formula & symmetry & system & theory & result \\
\hline
MoPbO2 & C2/m & - & MS0 & electronic density of states near the Fermi level (within about 0.4 eV) 0.433 states/eV per atom; maximum site-projected spin moment 2.235 μB \\
monoclinic ordered Nb$_{2}$CSe$_{0.5}$S$_{0.5}$Te & Cm, No. 8 & biaxial ε$_{∥}$ = +0.5%, (100) plane & HSE06+D3(BJ) & electronic density of states near the Fermi level (within about 0.2 eV) 0.108 states/eV per atom; strain energy 0.826 meV atom⁻¹; half-trace of the in-plane stress tensor (compression negative) 1.596 GPa \\